Compound & Symmetry & Case & Functional & Remark & Result \\
\hline
BaBi$_{2}$O$_{4}$ & R-3m & conduction-band electrons & r2SCAN + SOC & - & thermoelectric power at 600 K and a carrier density of 1e+18 cm⁻³ -778 μV/K; thermoelectric power at 600 K and a carrier density of 1e+19 cm⁻³ -580 μV/K; thermoelectric power at 600 K and a carrier density of 1e+20 cm⁻³ -382 μV/K; thermoelectric power at 600 K and a carrier density of 1e+21 cm⁻³ -184 μV/K \\
LaV3O9 & P21/m & electrons & r2SCAN + SOC & - & thermoelectric power at 600 K and a carrier density of 1e+18 cm⁻³ -773 μV/K; thermoelectric power at 600 K and a carrier density of 1e+19 cm⁻³ -575 μV/K; thermoelectric power at 600 K and a carrier density of 1e+20 cm⁻³ -377 μV/K; thermoelectric power at 600 K and a carrier density of 1e+21 cm⁻³ -181 μV/K \\
Ca$_{4}$ZnO$_{5}$ & I4 & conduction-band electrons & r2SCAN + SOC & - & thermoelectric power at 600 K and a carrier density of 1e+18 cm⁻³ -478 μV/K; thermoelectric power at 600 K and a carrier density of 1e+19 cm⁻³ -284 μV/K; thermoelectric power at 600 K and a carrier density of 1e+20 cm⁻³ -115 μV/K \\
Nb$_{2}$Ir$_{2}$InSb & I-42d & p-type carriers & r2SCAN + SOC & The undoped crystal's own electrons and holes change the coefficient by 10 μV/K or more up to 10¹⁸ per cm³ at 600 K and up to 10¹⁹ at 900 K, and the second set's often at heavier doping and lower temperature too. Those values, of which some even have their sign reversed, hang on the gap, and on giving electrons and holes the same relaxation time. HSE06 gives these bands a gap of 1.00 eV & thermoelectric power at 600 K and a carrier density of 1e+18 cm⁻³ 505 μV/K; thermoelectric power at 600 K and a carrier density of 1e+19 cm⁻³ 362 μV/K; thermoelectric power at 600 K and a carrier density of 1e+20 cm⁻³ 187 μV/K; thermoelectric power at 600 K and a carrier density of 1e+21 cm⁻³ 98 μV/K \\
HgAu$_{2}$F$_{8}$ & P4/mcc & conduction-band electrons & r2SCAN + SOC & - & thermoelectric power at 600 K and a carrier density of 1e+18 cm⁻³ -633 μV/K; thermoelectric power at 600 K and a carrier density of 1e+19 cm⁻³ -435 μV/K; thermoelectric power at 600 K and a carrier density of 1e+20 cm⁻³ -243 μV/K; thermoelectric power at 600 K and a carrier density of 1e+21 cm⁻³ -85 μV/K \\
Rb$_{2}$PtF$_{6}$ & P-3m1 & p-type carriers & HSE06 + SOC & The holes are so heavy that they may hop rather than move in bands, which the calculation assumes & thermoelectric power at 600 K and a carrier density of 1e+18 cm⁻³ 834 μV/K; thermoelectric power at 600 K and a carrier density of 1e+19 cm⁻³ 636 μV/K; thermoelectric power at 600 K and a carrier density of 1e+20 cm⁻³ 437 μV/K; thermoelectric power at 600 K and a carrier density of 1e+21 cm⁻³ 233 μV/K \\
cubic perovskite AgZnF$_{3}$ & - & conduction-band electrons & HSE06 + SOC & - & thermoelectric power at 600 K and a carrier density of 1e+18 cm⁻³ -482 μV/K; thermoelectric power at 600 K and a carrier density of 1e+19 cm⁻³ -287 μV/K; thermoelectric power at 600 K and a carrier density of 1e+20 cm⁻³ -115 μV/K \\
CsOH & Pnma & holes & HSE06 + SOC & - & thermoelectric power at 600 K and a carrier density of 1e+18 cm⁻³ 875 μV/K; thermoelectric power at 600 K and a carrier density of 1e+19 cm⁻³ 676 μV/K; thermoelectric power at 600 K and a carrier density of 1e+20 cm⁻³ 478 μV/K; thermoelectric power at 600 K and a carrier density of 1e+21 cm⁻³ 280 μV/K \\
NdOBr & P4/nmm & p-type carriers & r2SCAN + SOC & - & thermoelectric power at 600 K and a carrier density of 1e+18 cm⁻³ 710 μV/K; thermoelectric power at 600 K and a carrier density of 1e+19 cm⁻³ 512 μV/K; thermoelectric power at 600 K and a carrier density of 1e+20 cm⁻³ 316 μV/K; thermoelectric power at 600 K and a carrier density of 1e+21 cm⁻³ 136 μV/K \\
chalcopyrite CuAlS$_{2}$ & I-42d & conduction-band electrons & HSE06 + SOC & - & thermoelectric power at 600 K and a carrier density of 1e+18 cm⁻³ -551 μV/K; thermoelectric power at 600 K and a carrier density of 1e+19 cm⁻³ -356 μV/K; thermoelectric power at 600 K and a carrier density of 1e+20 cm⁻³ -186 μV/K; thermoelectric power at 600 K and a carrier density of 1e+21 cm⁻³ -67 μV/K \\
Y$_{2}$SnTe$_{4}$ & C2/m & p-type carriers & r2SCAN + SOC & The undoped crystal's own electrons and holes change the coefficient by 10 μV/K or more up to 10¹⁸ per cm³ at 600 K and up to 10¹⁹ at 900 K, and the second set's often at heavier doping and lower temperature too. Those values, of which some even have their sign reversed, hang on the gap, and on giving electrons and holes the same relaxation time. r2SCAN usually makes a gap too narrow. HSE06 gives these bands a gap of 0.77 eV & thermoelectric power at 600 K and a carrier density of 1e+18 cm⁻³ 415 μV/K; thermoelectric power at 600 K and a carrier density of 1e+19 cm⁻³ 349 μV/K; thermoelectric power at 600 K and a carrier density of 1e+20 cm⁻³ 172 μV/K; thermoelectric power at 600 K and a carrier density of 1e+21 cm⁻³ 56 μV/K \\
BaLaAgO$_{3}$ & P2$_{1}$/m & conduction-band electrons & HSE06 + SOC & - & thermoelectric power at 600 K and a carrier density of 1e+18 cm⁻³ -649 μV/K; thermoelectric power at 600 K and a carrier density of 1e+19 cm⁻³ -452 μV/K; thermoelectric power at 600 K and a carrier density of 1e+20 cm⁻³ -264 μV/K; thermoelectric power at 600 K and a carrier density of 1e+21 cm⁻³ -116 μV/K \\